solid Ta(C15H28N3)2(C3H9NSi)(NMe2) (C15H28N3 has SMILES CN(C)C(=NC1CCCCC1)[N-]C1CCCCC1, C3H9NSi has SMILES C[Si](C)(C)[N-2]), molecular crystal, space group P21/c, 4 formula units per primitive cell / rev-vdW-DF2 / Ta-N bond length (avg.): 2.142 Å / shortest intermolecular carbon–hydrogen contact distance: 2.58 Å / smallest intermolecular H–H separation: 2.02 Å / smallest intermolecular C–C separation: 3.58 Å